Simulation summary

| formula | space group | case | functional | remark | result |
|---|---|---|---|---|---|
| CsAu2P | Cmcm | (110) surface, 8.7 Å film | DFT-PBEsol | - | conduction band minimum below the vacuum level 2.86 eV |
| tetragonal Pd4Te | P-421c | - | DFT-HSE06 | - | D(E) averaged from about 0.4 eV below to about 0.4 eV above EF 0.320 states/eV per atom; largest normal-mode wavenumber at the simulation cell's Brillouin-zone center 218.3 cm⁻¹ |
| T′-La438 | - | W(Ni) (site 1 of 2), 1 in 6 | DFT-r2SCAN | doubtful: differences from other cells or methods may come from unequal k-meshes, smearings or other settings | maximum local spin moment 1.177 μB |
| tetragonal Pd3Co (110) surface | P4/mmm | 5.7 Å film | DFT-r2SCAN | - | D(E) averaged from about 0.2 eV below to about 0.2 eV above EF 0.953 states/eV per atom; spin polarisation near the Fermi level -60.77 %; maximum local spin moment 2.348 μB |
| orthorhombic RuMg2H4 | Cmcm | Rh(Ru), 1 in 8 | rev-vdW-DF2 | doubtful: it includes the strain energy of another functional's geometry | ΔE_sub 0.30 eV |
| tetragonal Ga3Zn4AgSr2 | P-4m2 | neutral Ag(Ga) (5-fold site), 30-atom cell | DFT-r2SCAN | - | average outward movement of the atoms coordinating the defect site 0.110 Å; greatest distance moved by any host atom 0.186 Å |
| tetragonal InIr4Ti3 | P4/mmm | Ge(In), 1 in 4 | DFT-r2SCAN | - | ΔE_sub -0.11 eV |
| rhombohedral RuKO3 | R-3 | neutral V(K), 70-atom cell, from the pure elements | DFT-HSE06 | doubtful: it includes the strain energy of another functional's geometry | formation enthalpy 2.17 eV |
| monoclinic Al2GaP2Sb (010) surface | Cm | 10.0 Å film | HSE12s+SOC | - | conduction band minimum below the vacuum level 4.33 eV |
| tetragonal InAgAu (110) surface | I4mm | 10.1 Å film | r²SCAN+SOC | doubtful: it includes the strain energy of another functional's geometry | E_surf 0.50 J m⁻² |
| YbTaO4 | P2/c | (010) surface, 10.7 Å film | DFT-PBEsol | 4f levels left out | calculated band gap Eg 4.10 eV |
| SnGeSi | P-3m1 | neutral Si-on-Sn antisite, 24-atom cell | DFT-r2SCAN | - | average outward movement of the atoms coordinating the defect site -0.164 Å; greatest distance moved by any host atom 0.211 Å |
| orthorhombic SnSi4C2Ge3 (100) surface | Imm2 | 5.2 Å film | DFT-r2SCAN | - | E_surf 1.10 J m⁻² |
| trigonal ordered Ba0.75Sr0.25Mg2 | P3m1 | neutral Sr(Ba) (next to 1 Ba, 12 Mg and 3 Sr), 36-atom cell, from the pure elements | DFT-HSE06 | doubtful: it includes the strain energy of another functional's geometry | formation enthalpy -0.01 eV |
| orthorhombic MoYN3 (100) surface | Ama2 | 5.6 Å film | DFT-HSE06 | - | avg. NN distance rNN 1.917 Å; film thickness (nucleus to nucleus) 3.981 Å; smallest interatomic separation 1.714 Å |
| monoclinic Al5Ni4Co (110) surface | C2/m | 7.6 Å film | DFT-HSE06 | - | work function Φ 4.52 eV |
| tetragonal Ga4Co5Fe (110) surface | P4/mmm | 6.0 Å film | PBEsol+DMFT | - | largest long-lived d-shell local moment in the paramagnetic state 2.584 μB; largest instantaneous d-shell magnetic moment 2.788 μB |
| Mg3Pd4Sb | R-3m | neutral Mg vacancy (14-fold site), 32-atom cell, from the pure elements | DFT-PBEsol | - | formation enthalpy 2.16 eV |
| cubic Ge5Sb3 | Pm-3m | - | AM05 | - | largest normal-mode wavenumber at the simulation cell's Brillouin-zone center 160.3 cm⁻¹ |
| monoclinic Ga3AlInSb5 | Cm | - | DFT-r2SCAN | - | effective mass of electrons 0.03 m0 |
| rhombohedral Ge4S6SeTe | R3m | - | PET-OMat-S (machine-learned potential) | - | V/N 21.6 Å^3/atom |
| monoclinic Ga4B3P7 | Cm | neutral V(P) (site 5 of 7), 42-atom cell | DFT-r2SCAN | - | total magnetization of the cell 1 μB; maximum local spin moment 0.334 μB |
| monoclinic B5As3Sb2 (100) surface | C2 | 7.8 Å film | DFT-r2SCAN | - | conduction band minimum below the vacuum level 4.92 eV |
| triclinic Cu13Pt2 | P-1 | - | PET-OMAD-S (machine-learned potential) | - | lowest optical-branch frequency at the BZ center (negative for an imaginary mode) 88.34 cm⁻¹ |